First-principles data

r2SCAN+rVV10 predicts that Si2Cl6 adsorbed on a full inhibitor layer of (dimethylamino)trimethylsilane (bound by SiMe3(NMe2) → SiC5H14N* + ½ H2; 2.0 per nm²) on clean W(110) surface (1.48 nm² cell) (remark: it binds more strongly between the inhibitors) has a shortest Cl–H distance between the molecule and an inhibitor (Cl in the molecule, H in the inhibitor) of 2.86 Å, a precursor Si height relative to the top of the undisturbed layer (highest heavy atom) of 2.2 Å and a net QTAIM (Bader) charge of the adsorbed species of -0.01 e.

r2SCAN+rVV10 predicts that MoCl5 adsorbed on a full inhibitor layer of butanethiol (bound by BuSH → C4H9S* + H*; 0.7 per nm²) on dehydrated a-SiO₂ (1.4 free OH nm⁻², strained and exposed Si) (1.45 nm² cell) (remark: one patch of a glass that a learned potential made; the slab has a lower form) has a shortest Cl–H distance between the molecule and an inhibitor (Cl in the molecule, H in the inhibitor) of 2.39 Å, a d(Cl_ads–H_surf), shortest of 2.21 Å, a d(Mo_ads–O_surf), shortest of 2.27 Å, a precursor Mo height relative to the top of the undisturbed layer (highest heavy atom) of 0.7 Å and a net QTAIM (Bader) charge of the adsorbed species of -0.05 e.

r2SCAN+rVV10 gives MoCl5 adsorbed on a full inhibitor layer of pivalic acid (bound by tBuCOOH → C5H9O2* + ½ H2; 3.9 per nm²), less one molecule per cell, on bare TiN(100) slab (1.78 nm² cell) (remark: the adsorbed precursor is ionized, so this holds only at about one per cell) a shortest Cl–H distance between the molecule and an inhibitor (Cl in the molecule, H in the inhibitor) of 2.71 Å, a precursor Mo height relative to the top of the undisturbed layer (highest heavy atom) of 2.9 Å and a net QTAIM (Bader) charge of the adsorbed species of -0.77 e.

r2SCAN+rVV10 predicts that HfCl4 adsorbed on a full inhibitor layer of trimethoxy(propyl)silane (bound by Si(nPr)(OMe)3 → SiC5H13O2* + CH2O* + ½ H2; 2.0 per nm²) on clean Mo(110) surface (1.54 nm² cell) (remark: it binds more strongly between the inhibitors) has a shortest Cl–H distance between the molecule and an inhibitor (Cl in the molecule, H in the inhibitor) of 2.69 Å, a precursor Hf height relative to the top of the undisturbed layer (highest heavy atom) of 1.4 Å and a net QTAIM (Bader) charge of the adsorbed species of -0.02 e.